Task: estimate the r2SCAN+rVV10 result for MgSb5 in C2/m.
Answer: density 5.95 g/cm³, energy above competing phases 30 meV/atom, cohesive energy 2.74 eV/atom and states at Fermi level 0.07 per eV per atom

Task: estimate the r2SCAN meta-GGA result for Y2Cr3Sn5 in P4/mnc.
Answer: density 6.75 g/cm³, energy above competing phases 123 meV/atom, cohesive energy 3.76 eV/atom and states at Fermi level 0.42 per eV per atom

Task: estimate the r2SCAN meta-GGA result for Sc2TiSi in Pbcm.
Answer: density 3.44 g/cm³, energy above competing phases 18 meV/atom, cohesive energy 4.89 eV/atom and states at Fermi level 0.60 per eV per atom

Q: What does r2SCAN meta-GGA give for Si(SeO3)2 in P63mc?
A: The density is 3.88 g/cm³, the energy above competing phases is 208 meV/atom and the cohesive energy is 4.24 eV/atom.

Task: estimate the r2SCAN meta-GGA result for LaSc2Ge3 in C2/m.
Answer: density 5.70 g/cm³, energy above competing phases 90 meV/atom, cohesive energy 4.77 eV/atom and states at Fermi level 0.56 per eV per atom

Q: What does r2SCAN+rVV10 give for Cu2CdSnTe3Se in Cm?
A: The density is 6.02 g/cm³, the energy above competing phases is 25 meV/atom and the cohesive energy is 3.19 eV/atom.

Q: What does r2SCAN meta-GGA give for TiMo3Sn2 in P3m1?
A: The density is 7.42 g/cm³, the energy above competing phases is 51 meV/atom, the cohesive energy is 4.76 eV/atom and the states at Fermi level is 0.38 per eV per atom.

Q: What does r2SCAN+U give for IrV2O5 in Pm?
A: The density is 7.46 g/cm³, the energy above competing phases is 75 meV/atom and the states at Fermi level is 0.17 per eV per atom.

Q: What does r2SCAN+U give for CaNiScO4 in P21/c?
A: The density is 4.28 g/cm³ and the energy above competing phases is 60 meV/atom.

Task: estimate the r2SCAN+rVV10 result for Hf2MoO7 in R3m.
Answer: density 6.07 g/cm³, energy above competing phases 211 meV/atom and cohesive energy 6.88 eV/atom

Task: estimate the r2SCAN meta-GGA result for Sr4S3 in R-3m.
Answer: density 3.33 g/cm³, energy above competing phases 134 meV/atom, cohesive energy 4.27 eV/atom and states at Fermi level 0.17 per eV per atom

Task: estimate the r2SCAN meta-GGA result for LaTi4Pd2 in R-3m.
Answer: density 6.44 g/cm³, energy above competing phases 124 meV/atom, cohesive energy 4.72 eV/atom and states at Fermi level 0.86 per eV per atom